Calculated properties

Formula & Symmetry & Functional & Result \\
\hline
CaCoN3 & C2/m & r2SCAN & electron density of states mass 9.1 m_e; effective density of conduction states at 300 K 6.9e+20 per cm³; distance to the next conduction band of its spin 0.00 eV; hole mass 1.2 m_e; hole density of states mass 2.9 m_e; effective density of valence states at 300 K 1.3e+20 per cm³ \\
Ca$_2$CdO$_2$Cl$_2$ & C2/m & r2SCAN & electron density of states mass 0.48 m_e; effective density of conduction states at 300 K 8.5e+18 per cm³; distance to the next conduction band 2.68 eV; hole mass 3.1 m_e; hole density of states mass 7.4 m_e; effective density of valence states at 300 K 5e+20 per cm³ \\
ordered RbI$_{0.75}$Cl$_{0.25}$ & Cmmm & r2SCAN+rVV10 & electron density of states mass 0.37 m_e; effective density of conduction states at 300 K 5.5e+18 per cm³; distance to the next conduction band 0.68 eV; hole mass 3.6 m_e; hole density of states mass 4.6 m_e; effective density of valence states at 300 K 2.5e+20 per cm³ \\
LiCrV(P$_2$O$_7$)$_2$ & P1 & r2SCAN+U & electron density of states mass 7.0 m_e; effective density of conduction states at 300 K 4.6e+20 per cm³; distance to the next conduction band of its spin 0.16 eV; distance to the conduction bottom of the other spin 0.87 eV; hole mass 8.7 m_e; hole density of states mass 7.6 m_e \\
Rb$_2$LiTiSb$_2$ & Ibam & r2SCAN+rVV10 & electron density of states mass 3.1 m_e; effective density of conduction states at 300 K 1.4e+20 per cm³; distance to the next conduction band of its spin 0.37 eV; hole mass 15 m_e; hole density of states mass 12 m_e; effective density of valence states at 300 K 9.8e+20 per cm³ \\
RuS$_3$O$_9$ & Cc & r2SCAN & electron density of states mass 7.5 m_e; effective density of conduction states at 300 K 5.2e+20 per cm³; distance to the next conduction band 0.32 eV; hole mass 17 m_e; hole density of states mass 18 m_e; effective density of valence states at 300 K 1.9e+21 per cm³ \\
(NH$_4$)$_2$HAsO$_4$ & P2$_1$/c & r2SCAN+rVV10 & electron density of states mass 0.51 m_e; effective density of conduction states at 300 K 9e+18 per cm³; distance to the next conduction band 1.19 eV; hole mass 21 m_e; hole density of states mass 16 m_e; effective density of valence states at 300 K 1.6e+21 per cm³ \\
Na$_2$ZnGeSe$_4$ & I-4 & r2SCAN+rVV10 & electron density of states mass 0.27 m_e; effective density of conduction states at 300 K 3.6e+18 per cm³; distance to the next conduction band 1.46 eV; hole mass 0.66 m_e; hole density of states mass 0.69 m_e; effective density of valence states at 300 K 1.4e+19 per cm³ \\
Fr$_2$Li$_2$GeO$_4$ & P-1 & r2SCAN & electron density of states mass 0.34 m_e; effective density of conduction states at 300 K 5e+18 per cm³; distance to the next conduction band 1.57 eV; hole mass 5.0 m_e; hole density of states mass 5.3 m_e; effective density of valence states at 300 K 3e+20 per cm³ \\
Sr2HoCu2GaO7 & Ima2 & r2SCAN & electron density of states mass 2.1 m_e; effective density of conduction states at 300 K 7.7e+19 per cm³; distance to the next conduction band of its spin 0.00 eV; hole mass 0.58 m_e; hole density of states mass 2.3 m_e; effective density of valence states at 300 K 8.7e+19 per cm³ \\
MgFe$_4$(PO$_4$)$_4$ & P-1 & r2SCAN+U & electron density of states mass 21 m_e; effective density of conduction states at 300 K 2.4e+21 per cm³; distance to the next conduction band of its spin 0.07 eV; hole density of states mass 19 m_e; effective density of valence states at 300 K 2.2e+21 per cm³; distance to the next valence band of its spin 0.03 eV \\
RbNa2BN2 & I4/mmm & r2SCAN & electron density of states mass 0.41 m_e; effective density of conduction states at 300 K 6.7e+18 per cm³; distance to the next conduction band 1.65 eV; hole mass 2.7 m_e; hole density of states mass 8.2 m_e; effective density of valence states at 300 K 5.9e+20 per cm³ \\
CsCmTe4 & P4/nbm & r2SCAN+rVV10 & electron density of states mass 1.5 m_e; effective density of conduction states at 300 K 4.7e+19 per cm³; distance to the next conduction band of its spin 0.00 eV; hole mass 0.55 m_e; hole density of states mass 1.3 m_e; effective density of valence states at 300 K 3.5e+19 per cm³ \\
Sr$_3$B$_2$S$_6$ & C2/c & r2SCAN & electron density of states mass 3.1 m_e; effective density of conduction states at 300 K 1.4e+20 per cm³; distance to the next conduction band 0.00 eV; hole mass 1.4 m_e; hole density of states mass 3.9 m_e; effective density of valence states at 300 K 2e+20 per cm³ \\
C$_{11}$H$_{16}$O$_2$S$_5$ & P2$_1$ & r2SCAN+rVV10 & electron density of states mass 11 m_e; effective density of conduction states at 300 K 9.3e+20 per cm³; distance to the next conduction band 0.00 eV; hole mass 9.0 m_e; hole density of states mass 8.5 m_e; effective density of valence states at 300 K 6.2e+20 per cm³ \\
C26H38N6S2 & P-1 & r2SCAN+rVV10 & electron density of states mass 4.5 m_e; effective density of conduction states at 300 K 2.4e+20 per cm³; distance to the next conduction band 0.08 eV; hole density of states mass 17 m_e; effective density of valence states at 300 K 1.8e+21 per cm³; distance to the next valence band 0.07 eV \\
FeSi4P4 & P1 & r2SCAN & electron density of states mass 1.5 m_e; effective density of conduction states at 300 K 4.8e+19 per cm³; distance to the next conduction band 0.25 eV; hole mass 2.1 m_e; hole density of states mass 3.3 m_e; effective density of valence states at 300 K 1.5e+20 per cm³ \\
C$_{15}$H$_7$F$_3$N$_2$OS & P-1 & r2SCAN+rVV10 & electron density of states mass 6.4 m_e; effective density of conduction states at 300 K 4.1e+20 per cm³; distance to the next conduction band 0.14 eV; hole mass 7.1 m_e; hole density of states mass 12 m_e; effective density of valence states at 300 K 1e+21 per cm³ \\
CsYGeSe$_3$ & P2$_1$/m & r2SCAN+rVV10 & electron density of states mass 1.4 m_e; effective density of conduction states at 300 K 4e+19 per cm³; distance to the next conduction band 0.85 eV; hole mass 0.92 m_e; hole density of states mass 2.5 m_e; effective density of valence states at 300 K 9.9e+19 per cm³ \\
WSb2O6 & Aea2 & r2SCAN & electron density of states mass 3.7 m_e; effective density of conduction states at 300 K 1.8e+20 per cm³; distance to the next conduction band 0.54 eV; hole mass 1.9 m_e; hole density of states mass 2.1 m_e; effective density of valence states at 300 K 7.4e+19 per cm³ \\
C$_{12}$H$_7$BrCl$_2$O$_3$S & P-1 & r2SCAN+rVV10 & electron density of states mass 6.7 m_e; effective density of conduction states at 300 K 4.3e+20 per cm³; distance to the next conduction band 0.03 eV; hole mass 4.9 m_e; hole density of states mass 7.3 m_e; effective density of valence states at 300 K 4.9e+20 per cm³ \\
SrSnSe2 & P21/m & r2SCAN+rVV10 & electron density of states mass 0.84 m_e; effective density of conduction states at 300 K 1.9e+19 per cm³; distance to the next conduction band 0.06 eV; hole mass 0.23 m_e; hole density of states mass 0.58 m_e; effective density of valence states at 300 K 1.1e+19 per cm³ \\
LaCo$_3$O$_6$ & C2/m & r2SCAN+U & electron density of states mass 4.1 m_e; effective density of conduction states at 300 K 2.1e+20 per cm³; distance to the next conduction band 0.14 eV; hole mass 3.0 m_e; hole density of states mass 9.8 m_e; effective density of valence states at 300 K 7.7e+20 per cm³ \\
silicon dioxide & C222 & r2SCAN & electron density of states mass 0.62 m_e; effective density of conduction states at 300 K 1.2e+19 per cm³; distance to the next conduction band 0.66 eV; hole mass 49 m_e; hole density of states mass 17 m_e; effective density of valence states at 300 K 1.7e+21 per cm³ \\